Simulation summary

compound & space group & system & theory & remark & result \\
\hline
one added water molecule (whole or as two hydroxyls) in amorphous In-Ga-Zn oxide (In:Ga:Zn = 1:1:4) & - & Fermi level at the conduction band minimum, against water vapour & HISS & a learned potential made the glass; not checked against measurements, and a related check on crystals missed; without dispersion & standard deviation over sites beside voids of the formation energy (charge 0, as two hydroxyls) 0.26 eV; standard deviation over sites beside voids of the formation energy (charge 0, as a whole molecule) 0.67 eV \\
Cu & Fm-3m & Au on Cu's site & PBEsol + defect scattering theory & spin-orbit coupling would change it & residual resistivity in the dilute limit 0.340 μΩ cm per at.% \\
α-cristobalite SiO2(101) with 4.9 single silanols per nm² & - & reaction O-AlMe2* + OH → O-AlMe(OH)* + Me (ligand's substitution by a radical; following O-H* + AlMe3 → O-AlMe2* + CH4; the grafted Al is bonded to one O and one OH of the surface), 1.63 nm² cell & r2SCAN+rVV10 & not checked against measurements; an electron probably moves on adsorption; the surface has already gained unpaired spins & adsorption energy before reaction (negative if bound) -2.29 eV \\
gas-phase ion-pair formation e⁻ + HfBr(NMe2)3 → Hf(NMe2)3⁺ + Br⁻ + e⁻ & - & - & ωB97M-V//ωB97X-D3(BJ) & not checked against measurements & thermochemical threshold energy at 0 K 7.02 eV \\
gas-phase dissociative electron attachment e⁻ + AlEtCl2 → AlCl2⁻ + C2H5 & - & - & ωB97M-V//ωB97X-D3(BJ) & not checked against measurements & thermochemical threshold energy at 0 K 0.99 eV \\
electron-impact ion-pair formation from gas-phase Sb(OH) giving Sb⁺ + OH⁻ & - & - & ωB97M-V//ωB97X-D3(BJ) & not checked against measurements; an atom's spin-orbit lowering may be too small & thermochemical threshold energy at 0 K 9.93 eV \\
H-terminated Si(100)-(2×1), one H per dimer atom & - & etch step (*Ge)2(*SiH)SiF + HF(g) → (*Ge)(*SiH)SiF2 + *GeH (HF breaking the Si-Ge back bond; Ge in place of two of the site's Si neighbours), surface unit cell of 1.18 nm² & r2SCAN+rVV10 & this method missed its lab check on barriers & activation barrier (from the adsorbed state) 1.47 eV; transition-state energy (relative to the separated reactants) 1.10 eV; reverse barrier 1.86 eV \\
the aqueous cleavage of the Sc-O bond of Sc(OH)F(H2O)-OSc(OH)2(H2O) (a cluster model of Sc2O3) by H3PO4 & - & 3 further explicit waters, etchant at 1 mol/L, a path on which the metal first binds the new group & ωB97M-V/C-PCM//B3LYP-D4 & this method missed its lab check; in ωB97M-V/SMD it lies below a neighboring minimum, so is no barrier from that side; includes the metal's uptake of water; the metal may hold too few waters; forms with a further bridge, which can be much lower, were left out & Gibbs energy of the second transition state relative to the separated reactants (H transfer, 25 °C) -127.5 kJ/mol; Gibbs energy of the third transition state relative to the separated reactants (Sc-O breaks, 25 °C) -114.1 kJ/mol \\
amorphous WO$_{3}$, OH coverage 4.1 nm⁻² (native WOx model) & - & tetrakis(ethylmethylamido)hafnium adsorbed, 10 Pa gas pressure, 1.46 nm² cell & transition-state theory on rev-vdW-DF2//r2SCAN+rVV10 & not checked against measurements; one patch of a glass that a learned potential made & log10 of the equilibrium fractional coverage by the intact molecule, ignoring reactions (250 °C) -4.4 \\
gaseous AlHFCl⁻ & - & doublet, anion of: chlorofluorohydridoaluminium & ωB97X-D3(BJ) & - & Hirshfeld spin population on the F atom 0.04; Hirshfeld spin population on the Cl atom 0.07 \\
the aqueous cleavage of the In-O bond of In(OH)2(H2O)-OGa(OH)2(H2O) (a cluster model of an oxide of In, Ga, Zn or Sn, such as IGZO or ITO) by H2O2 (keeping its O-O bond) & - & 3 further explicit waters, etchant at 1 mol/L, a path on which the metal first binds the new group & ωB97M-V/C-PCM//B3LYP-D4 & this method missed its lab check; includes the metal's uptake of water; the metal may hold too few waters; forms with a further bridge, which can be much lower, were left out & Gibbs energy of the product complex relative to the separated reactants (25 °C) -20.9 kJ/mol \\
wurtzite ZnO with Mg on 66.7% of the cation sites & - & (0001) film at -1% biaxial strain, one quasi-random Mg32Zn16O48 cell & r2SCAN+rVV10 & not checked against measurements & longitudinal sound speed along c at open circuit 7.64 km/s \\